Y8AlSi2O16(AsO4) [P1], (010) surface by r²SCAN (remark: may be polar) → surface energy γ 1.34 J/m2
lanthanum zinc oxide (La2ZnO4) [I4/mmm, No. 139], (1 0 1) facet by r²SCAN → surface energy γ 0.91 J/m2
Mg2Zn [Ibam], (112) surface by r²SCAN → surface energy γ 0.90 J/m2
(1 0 0) La3CBi surface [Pm-3m, No. 221] by r2SCAN+rVV10 → surface energy γ 0.74 J/m2
copper nickel germanide (Cu2NiGe) [Pmmn, No. 59], (1 0 0) facet, ISPIN = 1 by r²SCAN → surface energy γ 1.38 J/m2
thallium molybdenum oxide (Tl4MoO5) [P213, No. 198], (1 1 0) facet by r²SCAN → surface energy γ 0.11 J/m2
(0001) Zr3PS4 surface [R-3m, No. 166] by r²SCAN → surface energy γ 0.04 J/m2
Y5Si3C [P63/mcm], (0001) surface by r²SCAN → surface energy γ 1.07 J/m2
(12-32) barium carbonate surface [R3m, No. 160] by r2SCAN+rVV10 → surface energy γ 0.76 J/m2
BiGeSe2I [C2/m], (201) surface by r2SCAN+D4 → surface energy γ 0.23 J/m2
Fe2Ga intermetallic [Pnma, No. 62], (0 1 2) facet by r²SCAN → surface energy γ 1.89 J/m2
(1 1 1) Cr16SiB15 surface [Amm2, No. 38], ISPIN = 1 by PBEsol → surface energy γ 2.88 J/m2
LiYGeSe4 [Pnma], (010) surface by r2SCAN+rVV10 (remark: perhaps lowered by a distortion) → surface energy γ 0.65 J/m2
zinc beryllium telluride (Zn2Be3Te5) [Cmc21, No. 36], (1 1 0) facet by r²SCAN → surface energy γ 0.30 J/m2
niobium nitride (Nb3N) [Pnma, No. 62], (0 2 1) facet by r²SCAN → surface energy γ 2.66 J/m2
CaLaGaHfO6 [Pc], (11-2) surface by r²SCAN → surface energy γ 1.35 J/m2
AuInO2 [R-3m], (01-12) surface by r2SCAN+rVV10 → surface energy γ 0.98 J/m2
SrPd5 intermetallic [P6/mmm, No. 191], (0001) facet by r²SCAN → surface energy γ 1.46 J/m2
lithium chromium fluoride (LiCrF6) [R-3, No. 148], (0 1 0) facet by r2SCAN+U+rVV10 → surface energy γ 0.24 J/m2
LiPb3SiSe4Br3 [P63], (11-20) surface by r²SCAN → surface energy γ 0.21 J/m2
(1 0 -1) AgMg3PdVO4(PO4)2 surface [C2/c, No. 15] by r2SCAN+rVV10 → surface energy γ 1.05 J/m2
zirconium tantalum aluminum carbide (Zr2TaAlC2) [P63/mmc, No. 194], (20-21) facet by r²SCAN → surface energy γ 2.02 J/m2
yttrium gallium telluride (YGa3Te6) [P-31c, No. 163], (11-20) facet by r2SCAN+rVV10 → surface energy γ 0.35 J/m2
(1 0 0) Ba4Pm2Cu5TaO14 surface [P4/mbm, No. 127] by r²SCAN → surface energy γ 1.19 J/m2